pristine (001) facet of m-HfO2, surface Hf atom (bonded to 4 O and 2 H; 0.9 Å below the adsorbate-free surface's top heavy atom) beside reacted SiH4 (split into SiH3 (on Hf and O) and H (on Hf)), surface concentration Γ = 0.95 nm⁻²
functional: PBEsol ΔSCF on r2SCAN+rVV10 geometries
remark: its lab check passed, but had no case like this; the surface is metastable, as it has a lower form; its calibration, in a metal, may not carry over; other products may be lower; less sure for a transition metal in a compound
Hf 4f7/2 BE (vs. E_vac of the adsorbate-free surface, one-point calibration to experiment): 21.66 eV